With r²SCAN+rVV10//rev-vdW-DF2, we obtain for the reaction Al(Me-amd)(CH3)* → Al(Me-amd)* + CH3* on Rh(111) (Me-amd: N,N'-dimethylacetamidinate) (remark: the same calculation in rev-vdW-DF2 missed its lab check; no saddle, as the path falls straight to the products; the slab's lower magnetic state isn't used) a forward barrier on the proposed reaction coordinate, measured from the adsorbed reactant of 0.81 eV.
Calculations on the reaction cyclo[CH(SiI)CHCHCHCH]* → cyclo[CH(Si)CHCHCHCH]* + I* on Si-terminated C54-TiSi2(111) with rev-vdW-DF2 (remark: this method missed its lab check; no saddle, as the path falls straight to the products) yield a forward barrier on the proposed reaction coordinate, measured from the adsorbed reactant of 0.21 eV.